Simulation summary

With r2SCAN meta-GGA, we obtain for Ga3Fe19GeTe4 [Pmm2] a mass per unit volume of 7.54 g cm⁻³, an energy relative to the most stable decomposition products of 110 meV atom⁻¹, a cohesive energy Ec of 4.10 eV atom⁻¹ and a density of states at the Fermi level of 0.43 per eV per atom.
With r²SCAN+D4, we obtain for AlSbTeO6 [P312] a mass per unit volume of 6.01 g cm⁻³ and an energy relative to the most stable decomposition products of 127 meV atom⁻¹.